Within DFT (r2SCAN), Pd3In8Ga (space group Pm-3m) is found to have a cell volume per atom of 22.3 Å³ per atom.

Cu$_{2}$PtBr$_{5}$ (space group P1) was studied in r2SCAN+rVV10, where its net spin moment equals 0.00 μB per atom.

Within DFT (r2SCAN), La$_{2}$Au$_{3}$SnGe$_{4}$ (space group P$\bar{4}$m2) is found to have a volume-normalized absorption cross section of a small nanosphere in water (400–700 nm) of 14 μm²/μm³ and a volume-normalized absorption cross section of a small nanosphere in water (700–1350 nm) of 4.3 μm²/μm³.

Yb(SeO$_{3}$)Cl (space group Pnma) was studied in DFT (r2SCAN), where its electric field gradient (EFG) V$_{zz}$ at selenium nuclei equals -35.7 ×10²¹ V/m², its selenium electric field gradient (EFG) asymmetry parameter equals 0.16, its electric field gradient (EFG) V$_{zz}$ at chlorine nuclei equals 6.14 ×10²¹ V/m², its chlorine electric field gradient (EFG) asymmetry parameter equals 0.27, its modulus of the chlorine nuclear quadrupole coupling e²Qq/h equals 12.1 MHz and its highest nuclear quadrupole resonance frequency of chlorine equals 6.14 MHz.

Within r2SCAN+rVV10, La$_{3}$ScS$_{6}$ (space group R$\bar{3}$) is found to have a La 5d orbital occupancy per atom of 1.7, a La 4f orbital occupancy per atom of 0.2, a VBM-referenced center of mass of the occupied La 4f partial DOS of -0.90 eV, a Sc 3d orbital occupancy per atom of 1.6, a S 3p orbital occupancy per atom of 4.8 and a VBM-referenced center of mass of the occupied S 3p partial DOS of -1.37 eV.

Ba2NpO2(PO4)2 (space group C2/m) was studied in r2SCAN shifted to the HSE06 gap, where its refractive index for 589 nm light polarised parallel to the b-axis equals 1.71, its refractive index at 589 nm normal to the bc plane equals 1.72 and its refractive index n$_{c}$ at 589 nm equals 1.78.

Within DFT (r2SCAN), Ta$_{4}$ZnAlC$_{2}$ (space group P$\bar{6}$m2) is found to have an imaginary part of the interband dielectric function at 0.5 eV of 43, an imaginary part of the interband dielectric function at 0.75 eV of 31, an imaginary part of the interband dielectric function at 1 eV of 24, an imaginary part of the interband dielectric function at 1.25 eV of 30, an imaginary part of the interband dielectric function at 1.5 eV of 30 and an imaginary part of the interband dielectric function at 2 eV of 15.

Within DFT (r2SCAN), the 99Ru Mössbauer spectrum of Zr2TaRu (space group Imm2) is found to have an isomeric shift of ruthenium referred to Ru metal of 0.01 mm/s, a Ru Mössbauer quadrupole coupling constant e²qQ of 0.15 mm/s, an electric field gradient (EFG) V$_{zz}$ at ruthenium nuclei of 1.97 ×10²¹ V/m² and a ruthenium electric field gradient (EFG) asymmetry parameter of 0.09.

Hf$_{2}$Rh$_{3}$Ga (space group P$\bar{3}$m1) was studied in DFT (r2SCAN), where its reflectance (λ = 450 nm) equals 41 %, its reflectance (λ = 550 nm) equals 36 %, its reflectance (λ = 633 nm) equals 37 % and its reflectance (λ = 650 nm) equals 38 %.

Within DFT (r2SCAN), BaPt2CuGa4 (space group R-3m) is found to have a distance between the nearest copper and gallium atoms of 2.57 Å, a distance between the nearest platinum and gallium atoms of 2.58 Å and a distance between the nearest barium and gallium atoms of 3.35 Å.

Within DFT (r2SCAN), Mn2FeInC (space group P4/mmm, no. 123) is found to have a net spin moment of 0.00 μB per atom.

CaMg$_{2}$Zn (space group Cmcm) was studied in DFT (r2SCAN), where its modulus of rigidity equals 20.3 GPa, its modulus of elasticity equals 51.6 GPa, its Poisson's ratio equals 0.27, its ρ$_{calc}$ equals 2.65 g/cm3, its hydrostatic bulk modulus equals 37.7 GPa and its universal elastic anisotropy index equals 3.2.